{"formula": "tetragonal YCoAl5", "sg": "P4/mmm", "xc": "r²SCAN", "average volume per atom [Å3/atom]": 17.0}
{"formula": "rhombohedral Ti3W4C7", "sg": "R-3m", "xc": "r²SCAN", "average volume per atom [Å3/atom]": 10.2}
{"formula": "tetragonal Pb5Po2Te2", "sg": "P4/nmm", "xc": "r²SCAN+rVV10", "average volume per atom [Å3/atom]": 34.9}
{"formula": "CdGeSe3", "sg": "C2221", "xc": "r²SCAN+rVV10", "average volume per atom [Å3/atom]": 27.7}
{"formula": "Tl2CuAsO4", "sg": "P21/c", "xc": "r²SCAN+U", "average volume per atom [Å3/atom]": 17.3}
{"formula": "tetragonal Hf2MnCo5B2", "sg": "P4/mbm", "xc": "r²SCAN", "average volume per atom [Å3/atom]": 11.3}
{"formula": "W2CuAl5", "sg": "P-4m2", "xc": "r²SCAN", "average volume per atom [Å3/atom]": 14.4}
{"formula": "Y3NTe3", "sg": "P21/c", "xc": "r²SCAN+rVV10", "average volume per atom [Å3/atom]": 28.1}